Simulation summary

zinc-blende GeSi (F-43m, No. 216), substitutional niobium impurity at the silicon site, ordered model, q = -1, spin moment 2 μB, without phonon-carrier scattering, n_def = 1×10²⁰ cm⁻³ | HSE06 (partly with r2SCAN force constants) + T-matrix and Boltzmann transport (remark: the same calculation in r2SCAN missed its lab check on dopants that give free carriers; leaves out scattering by the defect's spin or reorientation; from a small supercell, whose images affect the defect strongly; the real, disordered material conducts heat much less well) | mean phonon-defect scattering rate at 0.5 THz (force-constant perturbation only) 0.035 ns⁻¹ | mean phonon-defect scattering rate at 1 THz (force-constant perturbation only) 0.62 ns⁻¹ | mean phonon-defect scattering rate at 1.5 THz (force-constant perturbation only) 4.2 ns⁻¹ | mean phonon-defect scattering rate at 2 THz (force-constant perturbation only) 28 ns⁻¹ | mean phonon-defect scattering rate at 3 THz (force-constant perturbation only) 140 ns⁻¹ | mean phonon-defect scattering rate at 4 THz (force-constant perturbation only) 81 ns⁻¹
InGaZnO4 (P2/m), Al on Ga's site next to N on O's site, with its cations ordered, in its lowest form at each charge | HSE06 (remark: the pair may not be bound; the supercell may bias an open shell's anisotropy; not checked against measurements) | minimum principal component of the elastic dipole tensor for q = 0 (positive = expansive) -2.1 eV | P2 (q = 0), elastic dipole tensor eigenvalue with P1 ≤ P2 ≤ P3 (positive for expansion) -1.0 eV | highest principal component of the elastic dipole tensor, P_max (charge state 0, positive for expansion of the host) -0.8 eV
Si (silicon), substitutional iron atom, charge 0, spin 2, about Cs symmetry, nucleus: Si with 3 Si at 2.34 to 2.35 Å and 1 Fe at 2.39 Å, 2.39 Å from the atom with the most spin | DD-PBE0 on HSE06 geometries | local spin population from Voronoi analysis 0.137 electrons
Si-terminated hexagonal MoSi2(10-11) with an adsorbed layer of CH, lateral cell area: 1.07 nm² | rev-vdW-DF2 (remark: not checked against measurements; the surface itself rearranges) | average formation energy per adsorbate at a coverage of 7.5 nm⁻², relative to gas-phase CH4 and H2 1.15 eV | average formation energy per adsorbate at a coverage of 9.4 nm⁻², relative to gas-phase CH4 and H2 1.26 eV | average formation energy per adsorbate at a coverage of 12.2 nm⁻², relative to gas-phase CH4 and H2 1.45 eV | average formation energy per adsorbate at a coverage of 13.1 nm⁻², relative to gas-phase CH4 and H2 1.51 eV
SiO2 with an underlying Si3N4 layer, Si atom (bonded to 4 N at 1.71 to 1.84 Å; 3.1 Å from the defect's centre; 6.9 Å into the amorphous Si3N4 from the interface) at an N vacancy (charge -2; spin moment 1 μB; 4.6 Å into the amorphous Si3N4 from the interface) in a stack | PBEsol ΔSCF on HSE06 geometries (remark: atoms' shifts narrowly missed their lab check; one small model of the interface; atoms move off their sites; the frozen core made Si's shifts 12% too large in test molecules) | Si 2p initial-state shift with respect to the average binding energy in the interior of the amorphous Si3N4 without the defect -0.66 eV | screening contribution to the Si 2p binding-energy shift with respect to the average inside the a-Si3N4 without the defect -0.07 eV
Pbcn HfO2 (110) slab in vacuum (4 cation layers), reference cell for hkl: 4.9 × 5.7 × 5.2 Å, adsorbate loading per face: 3 H2O per 39 Å² | one-shot HSE06 on r2SCAN+rVV10 orbitals and geometries (remark: not checked against measurements; some molecules are loosely bound and turn easily; sensitive to the arrangement of H; the k-mesh can miss a band edge) | ionization energy averaged over both surfaces 8.23 eV | average electron affinity (EA) of the top and bottom surfaces 1.48 eV | calculated band-gap energy (counting any surface states) 6.76 eV
amorphous SiO2 with 4.1 OH per nm², reaction Mo(cht)(CO)3 → Mo(cht)(CO)2* + CO (Mo(cht)(CO)3 = tricarbonyl(cycloheptatriene)molybdenum) at a full inhibitor layer of bis(dimethylamino)dimethylsilane (bound by SiMe2(NMe2)2 + H* → SiC4H12N* + C2H7N; 2.1 per nm²), 1.45 nm² cell, gas at 10 Pa | transition-state theory on r2SCAN+rVV10 (remark: not checked against measurements; an unconfirmed saddle; one patch of a glass that a learned potential made; other bonds change too; the slab has a lower form; with estimated vibrations) | log10 of the forward prefactor in s⁻¹ at 250 °C, with the adsorbed state as the initial state 12.8 | log10 of the forward rate constant from the adsorbed state (s⁻¹) at 250 °C -9.1
SiF3(ads) → SiF2(ads) + F(ads) on Si-terminated CoSi2(111) | optB88-vdW//rev-vdW-DF2 (remark: the same calculation in rev-vdW-DF2 missed its lab check) | reaction barrier measured from the adsorbed reactant 0.70 eV
Al(OEt)3 adsorbed on hydroxylated α-Al2O3(0001), with 15.3 bridging OH per nm², coverage 0.73 × 10¹⁴ cm⁻², molecular state | r2SCAN+rVV10 | min. d(Al–O), adsorbate Al to surface O 1.82 angstrom | shortest hydrogen bond donated by surface O-H groups, H···O distance 1.81 angstrom | largest Al-O bond length change upon adsorption 0.064 angstrom
gaseous dicobalt hexacarbonyl tert-butylacetylene (CCTBA), Co atom (bonded to 5 C and Co; one of 2 alike), isolated molecule | RPBE ΔSCF on r2SCAN+rVV10 geometries (remark: its calibration, in a metal, may not carry over; less sure for a transition metal in a compound) | vacuum-referenced Co 2p3/2 core-level binding energy calibrated against one experimental peak 786.71 eV
silicon nitride wet-etch step in which aqueous HF with H3PO4 breaks the Si-N bond of the model cluster Si(NH2)3-NH2, 3 additional explicit water molecules, 1 M preassociated etchant, associative pathway | r2SCAN-D4/SMD//B3LYP-D4 (remark: this method missed its lab check) | G_rel of the reactant complex (RC) at 25 °C, with the infinitely separated reactants set to zero -43.4 kJ mol⁻¹ | free energy of the Si–F bond-forming transition state TS1 relative to the isolated reactants at 25 °C -16.7 kJ mol⁻¹ | ΔG(INT1, adduct) at 25 °C relative to separated reactants -100.3 kJ mol⁻¹ | ΔG of the second intermediate vs. separated reactants (adduct, 25 °C) -95.8 kJ mol⁻¹ | G(TS3) − ΣG(isolated reactants) for Si–O bond making with H transfer at 25 °C -72.5 kJ mol⁻¹ | free energy of adduct intermediate IM3 with respect to the isolated reactants at 25 °C -149.5 kJ mol⁻¹
a-Si3N4 with 4.3 NH2/nm² and 4.3 NH/nm², N atom (bonded to 2 C, and to Si of the surface) of intact adsorbed pyridine, surface concentration Γ = 0.86 nm⁻² | r2SCAN ΔSCF on r2SCAN+rVV10 geometries (remark: not checked against measurements; one small patch, and a learned potential made the glass; the surface is metastable, as it has a lower form) | initial-state part of the N 1s shift (relative to N bonded to 2 C in gaseous pyridine) 1.09 eV